MVS run on MnPdS2 in R-3m finished: magnetic moment per atom = 0.74 μB per atom
r²SCAN run on Ta4NbFe in C2/m finished: magnetic moment per atom = 0.09 μB per atom